With harmonic transition-state theory on RPBE//rev-vdW-DF2, we obtain for CH₃N(CH₂)CH₃(ads) → CH₃N(CH)CH₃(ads) + H(ads) on Al-terminated Al₃Ti(110) a log10 of the forward rate constant in s⁻¹ (200 °C) of 1.7, a log10 of the forward rate constant in s⁻¹ (300 °C) of 3.7, a log10 of the forward rate constant in s⁻¹ (400 °C) of 5.1 and a log10 of the backward rate constant in s⁻¹ (300 °C, per site at unit coverages) of 10.0.